First-principles data

Formula & Symmetry & Method & B$_0$ [GPa] \\
\hline
Rb4V2O7 & C2/m & DFT-r2SCAN & 34 \\